Calculated properties

When Bi_Sn (next to 4 S and 2 Te) in a sheet of Sn2S3Te (1 out of 12) is calculated with DFT-HSE06 (remark: doubtful: it includes the strain energy of another functional's geometry), the substitution energy is 1.30 eV.

We ran optB88-vdW on W_Sn in cubic barium metastannate in Pm-3m (1 out of 8) (remark: doubtful) and found that its substitution energy is -1.07 eV.